First-principles data

HSE06 gives Zr₄NbN₇ (C2/m) a calculated smallest valence-to-conduction band separation at the same k-point of 0.96 eV and a ρ_calc of 6.59 g/cm3. r²SCAN+rVV10, from the Fermi surface predicts that LaTe₂S (Cmcm) has a mean plasma energy ħω_p of 2.87 eV.